ωB97M-V/SMD//B3LYP-D4 run on the aqueous cleavage of the Si-C bond of Si(CH3)(OH)2-CH3 (a cluster model of a low-k organosilicate) by HF, 3 further explicit waters, etchant at 1 mol/L, dissociative path (remark: this method missed its lab check; no saddle was found, so a constrained structure stands in for it) finished: electronic energy of the second transition state relative to the separated reactants (Si-F forms and 2 H transfers) = 83.1 kJ/mol